Computed values

| Formula | Symmetry | Case | Theory | Remark | Result | lab value |
|---|---|---|---|---|---|---|
| ordered GeS0.25Se0.25Te0.5 | Pm, monoclinic | - | rev-vdW-DF2 | - | atomic volume 25.5 Å^3/atom | - |
| ScSbSeTe2 | Cm | sheet, 2 layers | PBE+D3(BJ) | - | energy of cleavage 0.44 J/m^2 | - |
| In3O6Sc | R3, rhombohedral | - | WC | - | theoretical band gap Eg 1.95 eV | - |
| Mg2Si | - | (110) film, ~11 Å thick, outermost Mg replaced by Be | HSE06 hybrid DFT | doubtful: the step to a band edge, which was taken from another method's bands, may not hold here | theoretical band gap Eg 0.00 eV | - |
| trigonal Te(0001) surface | - | thickness t = 10.0 Å | HSE06 hybrid DFT | - | work function φ 4.48 eV | Te (P3121): work function = 4.73 eV (thermal work function) |
| ordered Ga0.5Al0.5N(11-20) surface | P3m1, trigonal | thickness t = 6.3 Å | DFT (PBEsol) | - | surface energy σ 2.11 J/m^2 | - |
| GeSb2SeTe3 | R3m, rhombohedral | sheet, 2L | vdW-DF-cx | - | energy of cleavage 0.53 J/m^2 | - |
| InGa3N4 | Cm | (010) surface, 6.5 Å film | DFT (PBEsol) | - | avg. NN distance rNN 1.909 angstrom; slab thickness d between the centres of the outermost atoms 5.172 angstrom; shortest interatomic distance d_min 1.841 angstrom | - |
| ordered Hg0.6Zn0.4Se0.2Te0.8(11-20) surface | R3m, rhombohedral | thickness t = 6.6 Å | r2SCAN+D4 | doubtful: it includes the strain energy of another functional's geometry | surface energy σ 0.25 J/m^2 | - |
| Pt3Sc2Si2 | Pbam, orthorhombic | - | r2SCAN+rVV10 | - | theoretical band gap Eg 0.00 eV | - |
| pyrite-type PdSe2 | - | neutral antisite Se on the Pd sublattice (Se_Pd), 24-atom supercell, Pd-rich conditions | PET-MAD-S 1.6 (machine-learned potential) | - | ΔEf 2.80 eV | - |
| ordered Al0.625In0.125Ga0.25Te0.375Se0.625 | Pm, monoclinic | - | PBE+D3(BJ) | - | theoretical band gap Eg 0.85 eV | - |
| AlGa2Li3O6 | C2/m, monoclinic | - | rSCAN | - | atomic volume 8.0 Å^3/atom | - |
| CoNiSi4 | R-3m, rhombohedral | - | MACE-MPA-0 (machine-learned potential) | - | atomic volume 13.1 Å^3/atom | - |
| β-Ag2Te(001) surface | - | thickness t = 11.4 Å | HSE06 hybrid DFT | - | theoretical direct band gap 0.363 eV | - |
| MoNbS2Se2 | P-6m2, hexagonal | neutral antisite S on the Se sublattice (S_Se), simulation box of 24 atoms | rev-vdW-DF2 | - | electronic density of states near the Fermi level (within about 0.4 eV) 0.475 states/eV per atom | - |
| Bi4ClO4P | C2/m, monoclinic | - | DFT (PBE) | - | E_f -0.92 eV atom⁻¹ | - |
| In2SeS | R3m | sheet, 2 layers | PBE+D3(BJ) | - | avg. NN distance rNN 2.599 angstrom; vertical height h between the lowest and highest atoms 13.47 angstrom; average interlayer spacing 8.188 angstrom | - |
| CdSnSb2 | P3m1 | - | optB88-vdW | - | E_f 0.02 eV atom⁻¹ | - |
| ordered Hf0.75Zr0.25N | Pmmm, orthorhombic | - | MACE-MPA-0 (machine-learned potential) | - | E_f -1.80 eV atom⁻¹ | - |
| rock-salt PbSe(110) surface | Fm-3m, cubic | thickness t = 19.8 Å | DFT-LDA | - | ionization energy 4.79 eV | - |
| ordered In0.4Ga0.4Al0.2As(11-20) surface | R3m, rhombohedral | thickness t = 4.1 Å | DFT (PBEsol) | - | electron affinity (EA) 3.71 eV | - |
| moncheite (PtTe2) | - | (11-20) slab, thickness t = 4.1 Å | DFT (PBEsol) | - | surface energy σ 0.72 J/m^2 | - |
| Al3Co2 | C2/m, monoclinic | - | PET-OMat-S (machine-learned potential) | - | atomic volume 13.4 Å^3/atom | - |